Simulation summary

crystal & theory & remark & reaction energy at infinite separation of the adsorbed species [eV] \\
\hline
the reaction MoOCl4* + H* → MoOCl3* + HCl* on Mo/Si-terminated tetragonal MoSi2(110) & optB88-vdW//rev-vdW-DF2 & this method puts whole depositions too far uphill & 0.47 \\